First-principles data

## TiNbZn (Imm2)
LDA results
density of electronic states g(E) within roughly 0.2 eV on either side of the Fermi level: 0.699 states/eV per atom
average Fermi velocity: 3.529 10⁵ m/s

## gamma-TiAl
BEEF-vdW results
density of electronic states g(E) within roughly 0.2 eV on either side of the Fermi level: 0.933 states/eV per atom
average Fermi velocity: 3.562 10⁵ m/s

## intermetallic Y3ScPt4 (P4/mmm)
GGA-PBEsol results
remark: doubtful
density of electronic states g(E) within roughly 0.2 eV on either side of the Fermi level: 0.508 states/eV per atom

## intermetallic Hf2PdIr (Fm-3m)
GGA-PBEsol results
density of electronic states g(E) within roughly 0.2 eV on either side of the Fermi level: 0.779 states/eV per atom
Hill-averaged shear modulus G_H: 31.07 GPa
VRH-averaged elastic modulus E: 88.53 GPa
C11: 209.3 GPa
C12: 189.4 GPa
C44: 63.42 GPa

## intermetallic CaLaPd (Cmcm)
optB86b-vdW results
density of electronic states g(E) within roughly 0.2 eV on either side of the Fermi level: 0.885 states/eV per atom

## intermetallic CaCu2 (Imma)
GGA-PBEsol results
density of electronic states g(E) within roughly 0.2 eV on either side of the Fermi level: 0.381 states/eV per atom
Hill-averaged shear modulus G_H: 29.00 GPa
VRH-averaged elastic modulus E: 76.10 GPa
Drude plasma energy ħω_p averaged over directions: 4.960 eV
directionally averaged resistivity–mean free path product: 13.88 10⁻¹⁶ Ω m²
ν_H: 0.312

## intermetallic Ba2SrCaCd (P4/mmm)
r²SCAN results
density of electronic states g(E) within roughly 0.2 eV on either side of the Fermi level: 1.493 states/eV per atom
Drude plasma energy ħω_p averaged over directions: 2.166 eV
free-carrier plasma energy in the ab plane: 2.118 eV
Drude plasma energy ħω_p along the c axis: 2.259 eV
directionally averaged resistivity–mean free path product: 30.23 10⁻¹⁶ Ω m²
basal-plane ρλ: 33.44 10⁻¹⁶ Ω m²

## Ti4GaN2S (P-6m2)
HSE results
density of electronic states g(E) within roughly 0.2 eV on either side of the Fermi level: 0.393 states/eV per atom

## intermetallic LaTiNi2Zn (I-4m2)
r²SCAN results
density of electronic states g(E) within roughly 0.2 eV on either side of the Fermi level: 1.122 states/eV per atom

## Ti3MoN2 (titanium molybdenum nitride) (Imm2)
r²SCAN results
remark: doubtful: the average over energy may be far from the value at the Fermi level itself, and can even change the other way
density of electronic states g(E) within roughly 0.2 eV on either side of the Fermi level: 0.665 states/eV per atom

## CaTi2Ir2 (I4/mmm), at 7.5 GPa
r²SCAN results
density of electronic states g(E) within roughly 0.2 eV on either side of the Fermi level: 0.754 states/eV per atom

## intermetallic Ta4W5 (P-3m1)
HSE results
density of electronic states g(E) within roughly 0.2 eV on either side of the Fermi level: 0.525 states/eV per atom

## Zr4NiCu (I422)
WC results
density of electronic states g(E) within roughly 0.2 eV on either side of the Fermi level: 1.099 states/eV per atom

## rock-salt TiC (Fm-3m), +1% uniaxial strain along [111]
HSE results
density of electronic states g(E) within roughly 0.2 eV on either side of the Fermi level: 0.098 states/eV per atom
elastic strain energy: 1.451 meV/atom
uniaxial stress (tension positive): 4.875 GPa

## intermetallic YNi (Pm-3m)
r²SCAN results
density of electronic states g(E) within roughly 0.2 eV on either side of the Fermi level: 0.646 states/eV per atom
average Fermi velocity: 6.425 10⁵ m/s
Drude plasma energy ħω_p averaged over directions: 6.149 eV
directionally averaged resistivity–mean free path product: 8.485 10⁻¹⁶ Ω m²

## intermetallic Zr3Au3Cu2 (P-62m)
HSE results
density of electronic states g(E) within roughly 0.2 eV on either side of the Fermi level: 0.767 states/eV per atom